Calculated properties

## 2H-molybdenum(IV) selenide, bismuth-on-molybdenum substitution
DFT-HSE06 results
nearest-neighbor Bi-Se distance (charge state -2): 2.75 Å
displacement of Bi from the lattice site in charge state -2: 0.16 Å

## alpha-germanium(II) selenide, bismuth-on-germanium substitution
r2SCAN+rVV10 results
nearest-neighbor Bi-Se distance (charge state +1): 2.73 Å
displacement of Bi from the lattice site in charge state +1: 0.18 Å
nearest-neighbor Bi-Se distance (charge state -1): 2.79 Å
displacement of Bi from the lattice site in charge state -1: 0.86 Å

## clausthalite (lead monoselenide), bismuth-on-lead substitution
DFT-HSE06 results
nearest-neighbor Bi-Se distance (charge state +1): 2.93 Å
displacement of Bi from the lattice site in charge state +1: 0.01 Å